Calculated properties

Formula & System & Theory & Remark & TS energy relative to separated reactants [eV] & ΔE‡ (from the adsorbed state) [eV] \\
\hline
amorphous SiO2 with 4.1 OH per nm² & reaction [C2H3O2]* + MoOCl4 → Cl* + [C2H3O2]MoOCl3 at a full inhibitor layer of acetic acid (bound by AcOH + OH* → C2H3O2* + H2O; 3.4 per nm²), less one molecule per cell,, 1.45 nm² cell & HSE06-D3(BJ)//r²SCAN+rVV10 & not checked against measurements; from a constrained structure, not a true saddle; one patch of a glass that a learned potential made; the slab has a lower form & 1.04 & 2.02 \\